DFT results

According to GGA-PBE, the (101̄0) face of Mg₅Au in No. 155 (6.2 Å thick film) has an E_surf of 0.70 J/m2.
According to SevenNet-0 (machine-learned potential), the (100) surface of Mn2AlB2 MAB phase in Cmmm (7.2 Å film) has an E_surf of 2.50 J/m2.
At the GGA-PBE level, the (010) face of ordered In₀.₂₅Ga₀.₅Al₀.₂₅P in No. 8 (4.0 Å thick film) shows an E_surf of 0.55 J/m2.
According to r2SCAN meta-GGA, the (001) surface of α-Sr2VO4 in I4/mmm (6.3 Å film) (remark: doubtful: it includes the strain energy of another functional's geometry) has an E_surf of 0.73 J/m2.
At the PW91 level, the (11-20) surface of Tl2VCS in P-6m2 (6.8 Å film) (remark: doubtful: it includes the strain energy of another functional's geometry) shows an E_surf of 0.14 J/m2.
According to MACE-MPA-0+D3(BJ) (machine-learned potential), the (100) face of LaCuOS in No. 129 (6.0 Å thick film) has an E_surf of 1.19 J/m2.
At the AM05 level, the (001) face of AgAsO₂ in No. 5 (18.9 Å thick film) shows an E_surf of 0.32 J/m2.
At the PBE+D3(BJ) level, the (110) face of B2 CsCl (5.7 Å thick film) (remark: doubtful: it includes the strain energy of another functional's geometry) shows an E_surf of 0.24 J/m2.